Computed values

| Formula | Symmetry | System | Theory | Remark | Substitution energy E_sub [eV] |
|---|---|---|---|---|---|
| tetragonal La₂MoO₆ | I4₁/acd, #142 | substitutional vanadium on the Mo site, on 1 of 4 sublattice sites | DFT-HSE06 | doubtful: the cell isn't fully relaxed | 1.23 |